Ir(111)/matlockite-structured BiOCl(001) was studied in r²SCAN+rVV10, where its separation between the metal and substrate slabs equals 2.94 angstrom.